Crystal	Case	Functional	Remark	Result
OH-terminated amorphous Al2O3 (7.2 OH nm⁻²)	reaction [C6H5N]H* + InCp → [C6H5N]In* + CpH (InCp = (cyclopentadienyl)indium) at a full inhibitor layer of aniline (bound by aniline + OH* → C6H6N* + H2O; 4.5 per nm²), less one molecule per cell,, supercell area of 1.11 nm²	rev-vdW-DF2//r2SCAN+rVV10	not checked against measurements; one patch of a glass that a learned potential made; the slab has a lower form	transition-state energy (relative to the separated reactants) 1.00 eV; activation barrier (from the adsorbed state) 1.39 eV; reaction energy (from the separated reactants to the adsorbed products) 0.43 eV; reaction energy (from the separated reactants to the separated products) 0.87 eV
hydroxylated monoclinic HfO2(-111), with 2.3 terminal OH and 2.3 bridging OH per nm²	reaction O-H* + MoOCl4 → O-MoOCl3* + HCl, 1.31 nm² cell	HSE06-D3(BJ)//r2SCAN+rVV10	not checked against measurements	reaction energy (from the separated reactants to the separated products) -1.21 eV
bare TiN(100)	reaction [C4H7O2]* + Mo(CO)6 → [C4H7O2]Mo(CO)5* + CO at a full inhibitor layer of butanoic acid (bound by nPrCOOH → C4H7O2* + ½ H2; 5.6 per nm²), 1.78 nm² cell	rev-vdW-DF2//r2SCAN+rVV10	not checked against measurements; from a constrained structure, not a true saddle	transition-state energy (relative to the separated reactants) 6.05 eV; activation barrier (from the adsorbed state) 6.42 eV
clean Ru(0001)	bis(acetylacetonato)dicarbonylruthenium adsorbed on a full inhibitor layer of acetic acid (bound by AcOH → C2H3O2* + ½ H2; 7.6 per nm²), supercell area of 1.57 nm²	r2SCAN+rVV10	not checked against measurements	molecular adsorption energy (negative if bound) -0.55 eV
amorphous Si3N4 with 4.3 NH2 and 4.3 NH per nm²	reaction NH2* + OctPO3H2 → C8H18O3P* + NH3 (OctPO3H2 = octylphosphonic acid), 2.33 nm² cell, gas at 10 Pa	transition-state theory on optB88-vdW//r2SCAN+rVV10	r2SCAN+rVV10 missed its lab check on sticking probabilities; its edge-sharing tetrahedra may be unusually reactive; one patch of a glass that a learned potential made; the slab has a lower form	log10 of the rate constant of the reaction from the adsorbed state in s⁻¹ (250 °C) 5.0
Si0.5Ge0.5(100), with OH on each dimer's Si and H on its Ge, on alternate sides of the row	bis(ethylcyclopentadienyl)ruthenium adsorbed on a full inhibitor layer of (dimethylamino)trimethylsilane (bound by SiMe3(NMe2) + H* → SiC3H9* + C2H7N; 3.3 per nm²), 1.22 nm² cell, gas at 10 Pa	transition-state theory on r2SCAN+rVV10	not checked against measurements; one random arrangement of the alloy; with estimated vibrations	log10 of the equilibrium fractional coverage by the intact molecule, ignoring reactions (250 °C) -9.7
clean Cu(111)	reaction Ru(tmm)(CO)3 → Ru(tmm)(CO)2* + CO* (Ru(tmm)(CO)3 = tricarbonyl(trimethylenemethane)ruthenium) at a full inhibitor layer of butanethiol (bound by BuSH → C4H9S* + ½ H2; 6.1 per nm²), 1.48 nm² supercell, gas pressure 10 Pa	transition-state theory on optB88-vdW//r2SCAN+rVV10	not checked against measurements; a structure isn't fully relaxed; a surface atom is drawn up, over an unknown barrier; from a constrained structure, not a true saddle; the final products' energy is unknown; the inhibitors move aside, over an unknown barrier; with estimated vibrations	log10 of the net rate per site in s⁻¹, ignoring competing reactions (150 °C) -42.0; log10 of the net rate per site in s⁻¹, ignoring competing reactions (250 °C) -34.2; log10 of the net rate per site in s⁻¹, ignoring competing reactions (350 °C) -28.9
bare CoSi2(111) slab with a Si-Co-Si top trilayer	tricarbonyl(trimethylenemethane)ruthenium adsorbed, supercell area of 1.10 nm²	optB88-vdW//r2SCAN+rVV10	not checked against measurements; a lower, reacted state exists; includes a rearrangement of the surface; the adsorbed molecule has a nearly broken bond	molecular adsorption energy (negative if bound) -2.35 eV
OH-terminated amorphous SiO2 (4.1 OH nm⁻²)	reaction O-H* + Cu(hfac)2 → O-Cu(hfac)* + Hhfac (Cu(hfac)2 = bis(hexafluoroacetylacetonato)copper), supercell area of 2.90 nm²	HSE06-D3(BJ)//r2SCAN+rVV10	r2SCAN+rVV10 missed its lab check on barriers; one patch of a glass that a learned potential made; the slab has a lower form	activation barrier (from the adsorbed state) 0.93 eV; transition-state energy (relative to the separated reactants) -0.34 eV
amorphous MoO3 with 4.1 OH/nm² (model of the native oxide on Mo)	reaction O-H* + Ru(EtCp)(NC4H4) → O-Ru(NC4H4)* + EtCpH (Ru(EtCp)(NC4H4) = (ethylcyclopentadienyl)(pyrrolyl)ruthenium), 1.46 nm² supercell, gas pressure 10 Pa	transition-state theory on r2SCAN+rVV10	this method missed its lab check on sticking probabilities; one patch of a glass that a learned potential made	log10 of the net rate per site in s⁻¹, ignoring competing reactions (150 °C) -6.1; log10 of the net rate per site in s⁻¹, ignoring competing reactions (250 °C) -3.1; log10 of the net rate per site in s⁻¹, ignoring competing reactions (350 °C) -2.7; log10 of the net rate per site in s⁻¹, ignoring competing reactions (450 °C) -2.5
bare W(110)	reaction [C4H9S]* + Zr(NMe2)4 → NMe2* + [C4H9S]Zr(NMe2)3 (Zr(NMe2)4 = tetrakis(dimethylamido)zirconium) at a full inhibitor layer of butanethiol (bound by BuSH → C4H9S* + ½ H2; 6.1 per nm²), 1.48 nm² cell, gas at 10 Pa	transition-state theory on optB88-vdW//r2SCAN+rVV10	not checked against measurements; an inhibitor lifts off the surface, over an unknown barrier; from a constrained structure, not a true saddle; with estimated vibrations	log10 of the rate constant of the reaction from the adsorbed state in s⁻¹ (250 °C) -66.1
clean Co(0001)	reaction Mo(NtBu)2(NMe2)2 → Mo(NtBu)(NMe2)2* + NtBu* (Mo(NtBu)2(NMe2)2 = bis(tert-butylimido)bis(dimethylamido)molybdenum), supercell area of 1.47 nm²	RPBE//r2SCAN+rVV10	not checked against measurements	reaction energy (from the separated reactants to the adsorbed products, with the surface annealed) 0.43 eV